Computed values

Compound & Space group & Functional & Result & measured \\
\hline
Zr$_5$Mg$_4$ & No. 194 & DFT (r2SCAN) & net magnetization 0.0 Bohr magnetons per atom & - \\
wurtzite manganese telluride & No. 186 & hybrid DFT (HSE06) & maximum local magnetic moment 4.51 Bohr magnetons; volume magnetization μ$_{0M}$ 0.00 T; ferromagnetic stabilization energy relative to the lowest competing magnetic order -50 meV per magnetic atom & MnTe (NiAs type, P63/mmc): ordered moment = 5 μB (for Mn) \\
Bi$_2$Pd$_2$RuZr$_2$ & No. 139 & DFT (r2SCAN) & volume per atom 22 A^3/atom & - \\
ReTi$_3$Sc$_4$N$_8$ & No. 166 & DFT (r2SCAN) & volumetric mass density 6.28 g/cm^3; signed distance to the hull of all other phases (positive above) 43 meV atom⁻¹; atomisation energy per atom 6.55 eV/atom; total density of states (TDOS) at E$_F$ 0.30 per eV per atom & - \\